First-principles data

crystal; symmetry; case; functional; result
ZrWN2; P-6; -; DFT (PBE); average volume per atom 11.9 Å3/atom
magnesium metasilicate(100) surface; C2/m; 5.2 Å film; PBE+D3(BJ); E_vac − E_VBM 6.34 eV